Computed values

r²SCAN predicts that SrZn₂AsSb (#156) has a density of states within about 0.2 eV of the Fermi level of 0.018 states/eV per atom.

r²SCAN predicts that the (110) surface plane of VGeSi (#22) (6.1 Å slab) (remark: doubtful: it includes the strain energy of another functional's geometry) has a surface energy of 1.5 J/m².